Computed values

[rev-vdW-DF2] splitting of adsorbed CO into adsorbed carbon and oxygen atoms on the molybdenum (110) surface already carrying 8.9 chlorine atoms per square nanometer, periodic surface cell of 1.12 square nanometres (remark: this method missed its lab check on clean surfaces' barriers; the barrier may be too high, as the path starts above the reactants' lowest state): forward barrier E_a,fwd, referenced to the adsorbed reactant = 1.36 eV, difference in gas-referenced transition-state energy between the covered and clean surfaces (covered − clean) = 1.39 eV
[optB88-vdW//rev-vdW-DF2] reaction Ni(CH3CH(CH2)CH3)(tmeda)Cl* → Ni(CH3C(CH2)CH3)(tmeda)Cl* + H* on Al-terminated Ni2Al3(10-11), tmeda: tetramethylethylenediamine (remark: the same calculation in rev-vdW-DF2 missed its lab check; further bonds break past the saddle): forward barrier E_a,fwd, referenced to the adsorbed reactant = 0.79 eV
[r2SCAN+rVV10//rev-vdW-DF2] surface dissociation step SiI3CH2CHCH2* + * → SiI2CH2CHCH2* + I* on Co/Si-terminated CoSi2(110) (remark: the same calculation in rev-vdW-DF2 missed its lab check): forward barrier E_a,fwd, referenced to the adsorbed reactant = 0.55 eV, TS energy vs. gas-phase reactant = -1.46 eV
[rev-vdW-DF2] the reaction Hf(N(CH3)2)3(NH)* → Hf(HN(CH3)2)(N(CH3)2)2N* on Hf/N-terminated HfN(100) (remark: this method missed its lab check): forward barrier E_a,fwd, referenced to the adsorbed reactant = 1.67 eV
[r2SCAN+rVV10//rev-vdW-DF2] cyclo[C(CH2CH3)CH2CH2CH2CH](a) → cyclo[C(CH2CH3)CH2CH2CHCH](a) + H(a) step on a NiAl(100) slab with Al termination (remark: the same calculation in rev-vdW-DF2 missed its lab check): forward barrier E_a,fwd, referenced to the adsorbed reactant = 0.88 eV, TS energy vs. gas-phase reactant = -0.91 eV
[rev-vdW-DF2] the reaction BH3* → BH2* + H* on Ir(111) precovered with 21.3 B per nm², 1.03 nm² cell (remark: this method missed its lab check on clean surfaces' barriers; the surface itself rearranges; the layer rearranges into a higher form than its reference, and a lower one may exist; the search may have missed a lower arrangement of the layer): forward barrier E_a,fwd, referenced to the adsorbed reactant = 0.31 eV, E_a,rev (from separately adsorbed products) = 1.13 eV, TS energy vs. gas-phase reactant = -2.04 eV
[r2SCAN+rVV10//rev-vdW-DF2] Ru(acac)2(CO)2* → Ru(CH3C(O)CHC(CH2)O)(acac)(CO)2* + H* (acac = acetylacetonate) on Ru(0001) with a preadsorbed NH layer of 5.7 per nm², 1.59 nm² cell, acac: acetylacetonate (remark: the same calculation in rev-vdW-DF2 missed its lab check on clean surfaces' barriers): forward barrier E_a,fwd, referenced to the adsorbed reactant = 0.10 eV, difference in gas-referenced transition-state energy between the covered and clean surfaces (covered − clean) = 0.79 eV
[r2SCAN+rVV10//rev-vdW-DF2] reaction Al(N(CH3)2)(dmap)* → Al(N(CH3)2)* + dmap* on Al/Cu-terminated θ-CuAl2(101), dmap: 1-dimethylamino-2-propoxide (remark: the same calculation in rev-vdW-DF2 missed its lab check; DFT didn't follow the whole path): forward barrier E_a,fwd, referenced to the adsorbed reactant = 1.66 eV
[optB88-vdW//rev-vdW-DF2] H elimination from adsorbed H2O to adsorbed OH on Si-terminated PtSi(011) (lattice axes b < a < c) carrying 15.8 preadsorbed Si/nm², periodic surface cell of 1.58 square nanometres (remark: the same calculation in rev-vdW-DF2 missed its lab check on clean surfaces' barriers; the surface itself rearranges; the search may have missed a lower arrangement of the layer): forward barrier E_a,fwd, referenced to the adsorbed reactant = 0.14 eV, TS energy vs. gas-phase reactant = -0.17 eV, difference in gas-referenced transition-state energy between the covered and clean surfaces (covered − clean) = 0.01 eV
[r2SCAN+rVV10//rev-vdW-DF2] CH3NC(CH3)(O)O(a) → CH3NC(CH3)O(a) + O(a) on the Cu(111) facet (remark: the same calculation in rev-vdW-DF2 missed its lab check): forward barrier E_a,fwd, referenced to the adsorbed reactant = 0.20 eV
[rev-vdW-DF2] SiFI* → SiI* + F* on Si-terminated HfSi(210) (b < c < a) (remark: this method missed its lab check): forward barrier E_a,fwd, referenced to the adsorbed reactant = 0.27 eV
[r2SCAN+rVV10//rev-vdW-DF2] Al(C2H5)Cl2* dissociation to Al(C2H5)Cl* + Cl* on the (110) face of Al-terminated D0₂₃ (ZrAl3-type) ZrAl3 (remark: the same calculation in rev-vdW-DF2 missed its lab check): forward barrier E_a,fwd, referenced to the adsorbed reactant = 0.16 eV, TS energy vs. gas-phase reactant = -1.96 eV
[r2SCAN+rVV10//rev-vdW-DF2] the reaction Ti(N(CH3)2)2Cl2* → Ti(N(CH3)2)Cl2* + N(CH3)2* on Si/Ti-terminated C54-TiSi2(131) (axes a < b < c) (remark: the same calculation in rev-vdW-DF2 missed its lab check; it probably has a faster way to split): forward barrier E_a,fwd, referenced to the adsorbed reactant = 0.48 eV, TS energy vs. gas-phase reactant = -3.08 eV
[optB88-vdW//rev-vdW-DF2] the reaction AlCpCl2* → AlCpCl* + Cl* on Al/Co-terminated CoAl(110) (remark: the same calculation in rev-vdW-DF2 missed its lab check; an adsorbate's ring lies on the surface, and has nearly left its metal): forward barrier E_a,fwd, referenced to the adsorbed reactant = 0.10 eV
[r2SCAN+rVV10//rev-vdW-DF2] elementary step *ZnF → *Zn + *F on Pt(111) (remark: the same calculation in rev-vdW-DF2 missed its lab check): forward barrier E_a,fwd, referenced to the adsorbed reactant = 1.33 eV
[RPBE//rev-vdW-DF2] surface reaction NH2(a) → NH(a) + H(a) on Rh(211) at a pre-existing NH coverage of 9.4 nm⁻², periodic surface cell of 1.07 square nanometres: forward barrier E_a,fwd, referenced to the adsorbed reactant = 1.76 eV, E_a,rev (from separately adsorbed products) = 0.81 eV, difference in gas-referenced transition-state energy between the covered and clean surfaces (covered − clean) = 1.36 eV
[rev-vdW-DF2] cleavage of SiCl3N(C(CH3)(NCH(CH3)2))(CH(CH3)2)* into N,N'-diisopropylacetamidinate (iPr-amd*) and SiCl3* on Ni/Si-terminated NiSi(010) in the b < a < c setting, iPr-amd: N,N'-diisopropylacetamidinate (remark: this method missed its lab check; a lower, chelated state may have been missed; the path may rise further; only an estimate, as no saddle converged): forward barrier E_a,fwd, referenced to the adsorbed reactant = 1.00 eV
[rev-vdW-DF2] the reaction SiCl4* → SiCl3* + Cl* on Si-terminated NiSi2(111) precovered with 13.0 Si per nm², 1.15 nm² cell (remark: this method missed its lab check on clean surfaces' barriers; the saddle is mainly another motion than the bond's breaking): forward barrier E_a,fwd, referenced to the adsorbed reactant = 0.48 eV, TS energy vs. gas-phase reactant = 0.01 eV, difference in gas-referenced transition-state energy between the covered and clean surfaces (covered − clean) = -0.20 eV
[optB88-vdW//rev-vdW-DF2] reaction Si2Cl6* → 2 SiCl3* on Ni-terminated δ-Ni2Si(100) (axes b < a < c) precovered with 1.9 CH2CHCH2 per nm², periodic surface cell of 1.05 square nanometres (remark: the same calculation in rev-vdW-DF2 missed its lab check on clean surfaces' barriers; the barrier may be too high, as the path starts above the reactants' lowest state; the layer rearranges into a higher form than its reference, and a lower one may exist): forward barrier E_a,fwd, referenced to the adsorbed reactant = 1.40 eV, TS energy vs. gas-phase reactant = 0.23 eV
[rev-vdW-DF2] reaction H2* → 2 H* on Al-terminated Al3Ta(110) precovered with 8.6 Cl per nm², periodic surface cell of 1.4 square nanometres (remark: this method missed its lab check on clean surfaces' barriers; the surface itself rearranges; the layer has a lower arrangement that the search missed; may include a further rebuilding of the surface; the saddle is mainly another motion than the bond's breaking): forward barrier E_a,fwd, referenced to the adsorbed reactant = 0.79 eV
[rev-vdW-DF2] reaction Ti(N(CH3)2)3(Cp)* → Ti(N(CH3)2)3* + (Cp)* on N/Ti-terminated TiN(100) (remark: this method missed its lab check; the saddle is mainly another motion than the bond's breaking): forward barrier E_a,fwd, referenced to the adsorbed reactant = 0.55 eV, TS energy vs. gas-phase reactant = -0.49 eV
[rev-vdW-DF2] reaction H2* → 2 H* on Si-terminated TaSi2(10-12) precovered with 5.2 Cl per nm², periodic surface cell of 1.53 square nanometres (remark: this method missed its lab check on clean surfaces' barriers): forward barrier E_a,fwd, referenced to the adsorbed reactant = 0.25 eV, E_a,rev (from separately adsorbed products) = 0.66 eV, TS energy vs. gas-phase reactant = 0.18 eV
[rev-vdW-DF2] the reaction Al(CH3)3* → Al(CH3)2* + CH3* on Al/Sc-terminated Al3Sc(111) precovered with 4.3 N(CH3)2 per nm², 1.16 nm² cell (remark: this method missed its lab check on clean surfaces' barriers; the surface itself rearranges; the saddle has no imaginary mode on a rigid slab; the layer rearranges into a higher form than its reference, and a lower one may exist; the barrier may be too low, as DFT didn't follow the whole path): forward barrier E_a,fwd, referenced to the adsorbed reactant = 1.23 eV
[optB88-vdW//rev-vdW-DF2] dissociation of adsorbed SiH3CH3 into adsorbed SiH2CH3 and H on CH2CHCH2-precovered Co/Si-terminated CoSi(100) (3.4 CH2CHCH2/nm²), periodic surface cell of 1.17 square nanometres (remark: the same calculation in rev-vdW-DF2 missed its lab check on clean surfaces' barriers; the layer rearranges into a higher form than its reference, and a lower one may exist; the barrier may be too high, as the path starts above the reactants' lowest state): forward barrier E_a,fwd, referenced to the adsorbed reactant = 0.41 eV, E_a,rev (from separately adsorbed products) = 0.36 eV